Task: estimate the PBE result for hexagonal Cu3 Ru1 in #187.
Answer: density of states within about 0.2 eV of the Fermi level 0.771 states/eV per atom and mean Fermi velocity 4.461 10⁵ m/s

Task: estimate the PBE result for hexagonal Ag3 In1 in #187 (remark: doubtful).
Answer: density of states within about 0.2 eV of the Fermi level 0.285 states/eV per atom and mean Fermi velocity 9.481 10⁵ m/s

Task: estimate the WC result for B2 VRu in #221 (+2% (001) biaxial strain, out-of-plane dimension fixed).
Answer: density of states within about 0.2 eV of the Fermi level 1.598 states/eV per atom and mean Fermi velocity 3.002 10⁵ m/s

Q: What does PBE give for hexagonal Cu2 La1 in #191?
A: The density of states within about 0.2 eV of the Fermi level is 0.617 states/eV per atom and the mean Fermi velocity is 5.373 10⁵ m/s.

Q: What does r2SCAN give for orthorhombic Au3 Pd3 Sn2 in #25?
A: The density of states within about 0.2 eV of the Fermi level is 0.365 states/eV per atom.

Q: What does BLYP+SOC give for rock-salt aluminum antimonide in #225 (pressure: 0.5 GPa)?
A: The density of states within about 0.2 eV of the Fermi level is 0.510 states/eV per atom and the mean Fermi velocity is 8.786 10⁵ m/s.

Q: What does vdW-DF give for hexagonal Br1 P1 W1 in #187?
A: The density of states within about 0.2 eV of the Fermi level is 0.911 states/eV per atom.

Task: estimate the PBEsol result for B27 titanium monosilicide (uniaxial [001] strain of +2.4%, laterally clamped).
Answer: density of states within about 0.2 eV of the Fermi level 0.328 states/eV per atom, energy relative to the unstrained cell 7.786 meV/atom and uniaxial stress, positive in tension 7.217 GPa

Q: What does r2SCAN+rVV10 give for orthorhombic N5 Nb4 Ta1 in #38?
A: The density of states within about 0.2 eV of the Fermi level is 0.077 states/eV per atom.

Task: estimate the PBE result for rhombohedral Cd1 S1 Sn1 Te1 in #160 (remark: doubtful).
Answer: density of states within about 0.2 eV of the Fermi level 0.079 states/eV per atom

Task: estimate the LDA result for trigonal S1 Se3 V2 in #156 (ε_biax = +1% in the (0001) plane).
Answer: density of states within about 0.2 eV of the Fermi level 0.711 states/eV per atom, spin polarisation near the Fermi level -20.36 %, largest spin moment on one atom 0.697 μB and mean in-plane stress, positive in tension 1.852 GPa

Q: What does PBE give for Pd2Co2GeSi3 in Pm?
A: The density of states within about 0.2 eV of the Fermi level is 0.344 states/eV per atom.

Q: What does PBEsol give for Ti2Ni2GeSi3 in Pm (on the lattice of Hf2Ni2GeSi3)?
A: The density of states within about 0.2 eV of the Fermi level is 0.650 states/eV per atom.

Q: What does PBE give for rhombohedral Hg1 Sb1 Se2 in #166?
A: The density of states within about 0.2 eV of the Fermi level is 0.512 states/eV per atom and the mean Fermi velocity is 6.676 10⁵ m/s.

Q: What does vdW-DF give for orthorhombic Ge1 Nb2 Si3 W2 in #25?
A: The density of states within about 0.2 eV of the Fermi level is 0.555 states/eV per atom.

Task: estimate the r2SCAN result for orthorhombic Co3 Fe2 Ni2 Pt1 in #47.
Answer: density of states within about 0.2 eV of the Fermi level 0.650 states/eV per atom, spin polarisation near the Fermi level -53.99 % and largest spin moment on one atom 3.089 μB